Calculated properties

(11-20) Ba2H3I surface in P-3m1, thickness t = 8.9 Å; WC; EA 1.31 eV
Ti8V4PdAu3 in Cm; DFT (r2SCAN); formation energy per atom -0.30 eV per atom
Zr2TiNbN4 in P-6m2, V_N[0] center (7-fold site), 72-atom cell, chemical potentials of the pure elements; SevenNet-l3i5 (machine-learned potential); defect formation enthalpy ΔH_f 2.51 eV
Fr2NbBr6 in Fm-3m; PET-MAD-S 1.6 (machine-learned potential); average volume per atom 35.7 Å^3/atom
(010) Ba2CaAg2S4 surface in C2/m, thickness t = 8.1 Å; hybrid DFT (HSE06); calculated electronic band gap 1.90 eV
(100) Sr2Sb surface in I4/mmm, thickness t = 9.9 Å; DFT-PBEsol; work function φ 2.42 eV
TlGaF6 in R-3, Al substituting for Ga, 1 in 4; DFT (r2SCAN); lattice parameter along the a axis 5.094 Å; c-axis lattice parameter 14.06 Å; mean distance between the dopant and its 6 nearest neighbours 1.813 Å; ΔV_atom/V_atom -1.145 %
SrAu4Zn6 in P-6m2; DFT (r2SCAN); density of states within about 0.4 eV of the Fermi energy 0.350 states/eV per atom
Ga7AlTeSe7 in P3m1, neutral Te-on-Se antisite (site 7 of 7), 48-atom cell; HSE12s; calculated maximum gap around the Fermi energy 1.373 eV; calculated energy gap between occupied and unoccupied states 1.373 eV
Mg4IrPtAl2 in P-6m2; DFT-PBEsol; lattice parameter along the a axis 4.342 Å; c-axis lattice parameter 8.537 Å
Cd5Hg3S4Se4 in R3m; hybrid DFT (HSE06); calculated maximum gap around the Fermi energy 0.669 eV; calculated energy gap between occupied and unoccupied states 0.669 eV
(110) half-Heusler ZrIrAs surface, thickness t = 12.9 Å; hybrid DFT (HSE06); calculated direct band gap 0.390 eV
BaCaAl4Se4Te4 in C222; hybrid DFT (HSE06); average volume per atom 30.9 Å^3/atom
Pd5AuIn6 in P2/m; hybrid DFT (HSE06); calculated electronic band gap 0.00 eV
NbSnS3Se in P3m1, Pb_Sn center (next to 6 S), 1 out of 6; optB88-vdW (remark: doubtful: it includes the strain energy of another functional's geometry); substitution energy E_sub 1.10 eV
Ti6ZnAs2 in P-62m; DFT (r2SCAN); average volume per atom 16.0 Å^3/atom
RhIn6 in P4/mmm, Zn_In center (site 1 of 3), Zn doping level: 2.78%; BLYP; density of states within about 0.4 eV of the Fermi energy 0.428 states/eV per atom
Pb8S3Se3Te2 in Pm, F_i[0] center, 32-atom cell, chemical potentials of the pure elements; r2SCAN+rVV10; defect formation enthalpy ΔH_f -2.21 eV
HfNbCS in P-6m2, Ta_Nb center, 1 out of 8; rev-vdW-DF2 (remark: doubtful: it includes the strain energy of another functional's geometry); substitution energy E_sub 0.08 eV
K2AuI5 in C2/m; PBE0; calculated electronic band gap 1.67 eV
NaYP2S6 in P-1, V_P[0] center (site 1 of 2), 40-atom supercell; DFT (LDA); total magnetic moment per cell 1 μB; largest atomic spin magnetic moment 0.308 μB
(110) MgMn2Rh3 surface in P4/mmm, thickness t = 8.5 Å; PBEsol+DMFT; maximum PM-phase persistent d-shell moment 4.038 μB; max. d-shell μ_inst 4.128 μB
TiMn2Ga5 in I4/mmm, (100) surface, 9.5 Å film; MACE-MPA-0 (machine-learned potential); specific surface energy 1.26 J/m^2
(110) germanium surface in P42/mnm, H-terminated 9.2 Å slab; DFT-PBEsol; E_vac − E_VBM 5.19 eV